Computed values

## loss of one H atom from adsorbed CHC(CF₃)O to the Rh(100) surface, leaving CC(CF₃)O* and H*
harmonic transition-state theory on rev-vdW-DF2 results
remark: this method missed its lab check on barriers
log10 k_fwd (s⁻¹) at 200 °C: 5.6
log10 k_fwd (s⁻¹) at 300 °C: 7.0
log10 k_fwd (s⁻¹) at 400 °C: 8.0
log10 k_b (s⁻¹ per site, unit coverages) at 300 °C: 7.1

## AlH(CH₃)₂* dissociation to Al(CH₃)₂* and H* on the Al/Ni-terminated NiAl(110) surface at a preadsorbed PF₃ coverage of 3.2 nm⁻², 0.94 nm² cell
harmonic transition-state theory on optB88-vdW//rev-vdW-DF2 results
remark: the same calculation in rev-vdW-DF2 missed its lab check on clean surfaces' barriers
log10 k_fwd (s⁻¹) at 200 °C: 12.7
log10 k_fwd (s⁻¹) at 300 °C: 12.9
log10 k_fwd (s⁻¹) at 400 °C: 13.0
log10 k_b (s⁻¹ per site, unit coverages) at 300 °C: 11.7
log10 of the reactive sticking coefficient at 300 °C, neglecting site blocking by the layer: 0.0

## reaction Ir(C2H4)2(Cp)* → Ir(C2H4)2* + (Cp)* on Ir(211)
harmonic transition-state theory on optB88-vdW//rev-vdW-DF2 results
remark: the same calculation in rev-vdW-DF2 missed its lab check on barriers; an adsorbate's ring lies on the surface, and has nearly left its metal; the saddle has no imaginary mode on a rigid slab; it probably has a faster way to split
log10 k_fwd (s⁻¹) at 200 °C: 12.2
log10 k_fwd (s⁻¹) at 300 °C: 12.2
log10 k_fwd (s⁻¹) at 400 °C: 12.3

## transfer of one hydrogen atom from HCOOH* to the surface, leaving COOH*, on Ru(101̄5) initially covered with 1.8 EtCp groups/nm², 1.69 nm² cell
harmonic transition-state theory on optB88-vdW//rev-vdW-DF2 results
remark: the same calculation in rev-vdW-DF2 missed its lab check on clean surfaces' barriers; an adsorbed state may be short-lived; the saddle is mainly another motion than the bond's breaking
log10 k_fwd (s⁻¹) at 200 °C: 11.6
log10 k_fwd (s⁻¹) at 300 °C: 11.9
log10 k_fwd (s⁻¹) at 400 °C: 12.0

## SiH₃CH₃* → SiH₂CH₃* + H* on the Si-terminated Mo₃Si(110) surface with 3.7 PF₃/nm² preadsorbed, 1.35 nm² cell
harmonic transition-state theory on r2SCAN+rVV10//rev-vdW-DF2 results
remark: the same calculation in rev-vdW-DF2 missed its lab check on clean surfaces' barriers; the layer rearranges into a higher form than its reference, and a lower one may exist; the saddle has no imaginary mode on a rigid slab
log10 k_fwd (s⁻¹) at 200 °C: 12.1
log10 k_fwd (s⁻¹) at 300 °C: 12.1
log10 k_fwd (s⁻¹) at 400 °C: 12.2
log10 k_b (s⁻¹ per site, unit coverages) at 300 °C: 10.3

## the reaction Ti(C6H6)* → Ti* + C6H6* on Si/Ti-terminated Ti5Si3(0001)
harmonic transition-state theory on optB88-vdW//rev-vdW-DF2 results
remark: the same calculation in rev-vdW-DF2 missed its lab check on barriers; the program warned about an electronic state
log10 k_fwd (s⁻¹) at 200 °C: 2.7
log10 k_fwd (s⁻¹) at 300 °C: 4.5
log10 k_fwd (s⁻¹) at 400 °C: 5.8
log10 k_b (s⁻¹ per site, unit coverages) at 300 °C: 8.3

## decomposition of adsorbed CHC to adsorbed CH and adsorbed atomic carbon on Al-terminated Ni₂Al₃(101̄1)
harmonic transition-state theory on optB88-vdW//rev-vdW-DF2 results
remark: the same calculation in rev-vdW-DF2 missed its lab check on barriers
log10 k_fwd (s⁻¹) at 200 °C: -1.7
log10 k_fwd (s⁻¹) at 300 °C: 0.8
log10 k_fwd (s⁻¹) at 400 °C: 2.7
log10 k_b (s⁻¹ per site, unit coverages) at 300 °C: -13.0

## the reaction TaCl5* → TaCl4* + Cl* on Al-terminated Al3Ta(110) precovered with 3.6 CH3CH(CH2)CH3 per nm², 1.4 nm² cell
harmonic transition-state theory on rev-vdW-DF2 results
remark: this method missed its lab check on clean surfaces' barriers; the layer rearranges into a higher form than its reference, and a lower one may exist; may be too fast, as any rise to the separated fragments isn't counted
log10 k_fwd (s⁻¹) at 200 °C: 9.2
log10 k_fwd (s⁻¹) at 300 °C: 9.8
log10 k_fwd (s⁻¹) at 400 °C: 10.2
log10 of the reactive sticking coefficient at 300 °C, neglecting site blocking by the layer: -5.1

## reaction MoCp2* + H* → Mo(Cp)* + CpH* on Mo(321)
harmonic transition-state theory on r2SCAN+rVV10//rev-vdW-DF2 results
remark: the same calculation in rev-vdW-DF2 missed its lab check on barriers; an adsorbate's ring lies on the surface, and has nearly left its metal; the saddle is only one stage's, and another may be higher; the barrier may be far too high, as the path may not begin at the reactant's lowest pose; DFT didn't follow the whole path; the saddle is mainly another motion than the bond's breaking
base-10 logarithm of the per-site forward rate constant in s⁻¹ at 200 °C and unit coverages: -4.6
base-10 logarithm of the per-site forward rate constant in s⁻¹ at 300 °C and unit coverages: -1.6
base-10 logarithm of the per-site forward rate constant in s⁻¹ at 400 °C and unit coverages: 0.6

## the reaction Ti(CH3)Cl3* + H* → TiCl3* + CH4* on Si/Ti-terminated C54-TiSi2(131) (axes a < b < c)
harmonic transition-state theory on r2SCAN+rVV10//rev-vdW-DF2 results
remark: the same calculation in rev-vdW-DF2 missed its lab check on barriers
base-10 logarithm of the per-site forward rate constant in s⁻¹ at 200 °C and unit coverages: 5.0
base-10 logarithm of the per-site forward rate constant in s⁻¹ at 300 °C and unit coverages: 6.5
base-10 logarithm of the per-site forward rate constant in s⁻¹ at 400 °C and unit coverages: 7.5
log10 k_b (s⁻¹ per site, unit coverages) at 300 °C: -6.5

## CCHCHC* dissociation into CHCHC* and C* on Pt(111)
harmonic transition-state theory on rev-vdW-DF2 results
remark: this method missed its lab check on barriers
log10 k_fwd (s⁻¹) at 200 °C: -5.7
log10 k_fwd (s⁻¹) at 300 °C: -2.4
log10 k_fwd (s⁻¹) at 400 °C: 0.0
log10 k_b (s⁻¹ per site, unit coverages) at 300 °C: 1.4

## decomposition of adsorbed CNH₂ into adsorbed NH₂ and adsorbed C on Al/Cu-terminated θ-CuAl₂(101)
harmonic transition-state theory on optB88-vdW//rev-vdW-DF2 results
remark: the same calculation in rev-vdW-DF2 missed its lab check on barriers
log10 k_fwd (s⁻¹) at 200 °C: 7.0
log10 k_fwd (s⁻¹) at 300 °C: 8.2
log10 k_fwd (s⁻¹) at 400 °C: 9.1